DFT results

r2SCAN gives a W_B center in monoclinic Al7BN8 (space group Cm, no. 8) (an ordered alloy) (remark: this charge state isn't settled) a Bader charge on W for defect charge state q = 0 of 1.59 e.